Simulation summary

SiH2F2* dissociation to SiHF2* + H* at the (111) surface of rhodium
functional: harmonic transition-state theory on RPBE//rev-vdW-DF2
remark: it probably has a faster way to split; no saddle was found on the path; a reactant or product has no intact minimum
log10(k_rev/s⁻¹) at 300 °C, per site at unit coverages: 5.0

reaction CuCl* + Al* → AlCl* + Cu* on Al-terminated θ-CuAl2(001) precovered with 15.7 Al per nm², 1.46 nm² cell
functional: harmonic transition-state theory on r2SCAN+rVV10//rev-vdW-DF2
remark: the same calculation in rev-vdW-DF2 missed its lab check on clean surfaces' barriers; the surface itself rearranges; an adsorbed state may be short-lived; the barrier may be too low, as DFT didn't follow the whole path; only an estimate, as no saddle converged
log10(k_rev/s⁻¹) at 300 °C, per site at unit coverages: 5.1